Sc₂CrNi₉ in P4/mmm, #123, uniaxially strained by +1.5% along [001], zero transverse strain by PBEsol+DMFT → largest lasting moment of a d shell in the paramagnet 1.761 μB, largest instantaneous moment of a d shell 2.668 μB, mass enhancement of the quasiparticles 2.427